Simulation summary

hydroxylated α-Al2O3(0001) slab carrying 15.3 bridging OH groups per square nanometer of surface, surface Al atom (bonded to 6 O, and to Al of the adsorbate; 3.1 Å below the adsorbate-free surface's top heavy atom) beside the adsorbed product of the step O-H* + (O)2AlCl* → (O)3Al* + HCl (earlier: AlCl3 monomer binds at O-H and loses Cl as HCl, then the grafted group loses Cl as HCl to another O-H), θ = 0.73 nm⁻²
functional: r2SCAN on r2SCAN+rVV10 geometries
remark: the product may have lower forms
Bader charge of Al (ground state): 2.51 e
Bader charge of Al (with the core hole, counting its charge): 2.96 e